DFT results

Within r2SCAN, NdPd₂Si [Pnma] is found to have an average volume per atom of 18 Å³ per atom.

Within r2SCAN+rVV10, Ba₂CaGa₂P₄ [C2/m] is found to have a bulk modulus B of 51 GPa.

La₃RuI₃ [P2₁/m] was studied in r2SCAN+rVV10, where its average partial charge on lanthanum by Bader partitioning equals 1.39 e, its average partial charge on ruthenium by Bader partitioning equals -2.00 e and its average partial charge on iodine by Bader partitioning equals -0.72 e.

CaPt₃Ge₂ [P6/mmm] was studied in r2SCAN, where its average partial charge on calcium by Bader partitioning equals 1.50 e, its average partial charge on platinum by Bader partitioning equals -0.80 e and its average partial charge on germanium by Bader partitioning equals 0.45 e.

In2Ga4Sn3 [C2/m] was studied in r2SCAN, where its average partial charge on indium by Bader partitioning equals 0.18 e, its average partial charge on gallium by Bader partitioning equals -0.10 e and its average partial charge on tin by Bader partitioning equals 0.01 e.

Sr₃Mg₇Sn₄ [C2/m] was studied in r2SCAN, where its ρλ along the worst axis equals 64.5 ×10⁻¹⁶ Ω m².

Within r2SCAN, NaBi₂ScO₆ [R3] is found to have a hull distance of 36 meV/atom, an atomisation energy per atom of 4.56 eV per atom, a ρ of 6.88 g cm⁻³ and a SOC-corrected formation energy of -1.792 eV per atom.

η-carbide W₆Co₆C was studied in r2SCAN, where its plasma energy equals 2.51 eV, its root-mean-square Fermi velocity equals 2.00 ×10⁵ m/s, its ρ0λ product equals 17.4 ×10⁻¹⁶ Ω m² and its spin polarisation of the current equals 12 %.

Within r2SCAN, ScCrC2 [P63/mmc] is found to have a plasma energy of 3.40 eV, a root-mean-square Fermi velocity of 3.56 ×10⁵ m/s, a ρ0λ product of 15.6 ×10⁻¹⁶ Ω m², a minimum plasma frequency of 2.83 eV, a plasma frequency along the direction where it is highest of 3.66 eV and a ρλ along the most favorable axis of 13.2 ×10⁻¹⁶ Ω m².

BaGeTeO₆ [P312] was studied in r2SCAN, where its O quadrupolar coupling constant CQ (absolute value) equals 6.27 MHz and its highest O NQR frequency equals 1.72 MHz.

BaCaMg2In2 [P-3m1] was studied in r2SCAN, where its Im ε_inter at ħω = 0.5 eV equals 28, its Im ε_inter at ħω = 0.75 eV equals 35, its Im ε_inter at ħω = 1 eV equals 31, its Im ε_inter at ħω = 1.25 eV equals 19, its Im ε_inter at ħω = 1.5 eV equals 16 and its Im ε_inter at ħω = 2 eV equals 16.

Within r2SCAN, La8Ga2Sb [C2/m] is found to have a lanthanum 5d occupation number per atom of 2.3, a band center ε_5d − EF of occupied La states of -1.30 eV, a lanthanum 4f occupation number per atom of 0.1, a band center ε_4f − EF of occupied La states of -0.88 eV, a gallium 4s occupation number per atom of 1.2 and a band center ε_4s − EF of occupied Ga states of -5.90 eV.